## bismuth uranate (Bi₂UO₆) (P3̄m1)
r2SCAN results
total magnetic moment per atom: 0.00 Bohr magnetons per atom